DFT results

[PBEsol+DMFT] Ni2AlB2 (Cmmm): largest lasting moment of a d shell in the paramagnet = 0.007 μB, largest instantaneous moment of a d shell = 1.016 μB, mass enhancement of the quasiparticles = 1.115
[HSE03] Ti3Sn (Pm-3n): computed band gap = 0.00 eV
[DFT (r2SCAN)] Ta2RhCu5 (Amm2): energy of formation = 0.02 eV/atom
[rVV10] SrH2S2, free-standing 2D crystal, two layers, turned 180°, H over S: binding energy of the two layers = 0.221 J/m²
[SCAN] ordered In0.5Ga0.5Se, free-standing 2D crystal (remark: doubtful): ionization energy = 6.02 eV
[DFT (LDA)] cubic barium zirconate: mean electron mass = 0.47 m_e
[HSE12s] Cs2LaScCd2S6 (C2/m), 1 + 1 superlattice: median energy of the optical transitions = 7.200 eV
[DFT-PBEsol] Y4AgAuMg2 (P4/mmm), 1 + 1 superlattice: energy of formation = -0.30 eV/atom
[BEEF-vdW] NaCuMnTe2 (P3m1): volume = 26.5 Å³/atom
[PET-OMat-S (machine-learned potential)] CrFePt6 (P4/mmm), 1 + 1 superlattice: shear modulus (Hill average) = 82.54 GPa, Young's modulus (Hill average) = 215.4 GPa, Poisson's ratio (Hill average) = 0.305, longitudinal speed of sound in a polycrystal = 4.063 km/s, transverse speed of sound in a polycrystal = 2.153 km/s, elastic Debye temperature = 291.1 K
[PET-OMat-S (machine-learned potential)] SrMg3Ag2 (P6/mmm): bulk modulus = 39 GPa
[MACE-MPA-0 (machine-learned potential)] TiCo2Al2 (R3m): energy of formation = -0.21 eV/atom
[SCAN] ordered KAu2As0.5P0.5 (I-4), 1 + 1 superlattice (remark: doubtful: it includes the strain energy of another functional's geometry): energy of formation = -0.43 eV/atom
[DFT (r2SCAN)] CrMnAsP (Pm), 1 + 1 superlattice: density of states within about 0.4 eV of the Fermi level = 0.403 states/eV per atom, spin polarisation near the Fermi level = -44.67 %, largest spin moment on one atom = 2.576 μB
[PET-MAD-S 1.6 (machine-learned potential)] V3Mo3Sn2 (R32), 1 + 1 superlattice: energy of formation = -0.09 eV/atom
[DFT (r2SCAN)] ScAlSb2 (P63mc): lattice constant a = 4.258 Å, lattice constant c = 14.40 Å, density = 4.632 g/cm³, mean distance to the nearest neighbour = 2.691 Å, mean distance from Sc to its 6 nearest neighbours = 3.014 Å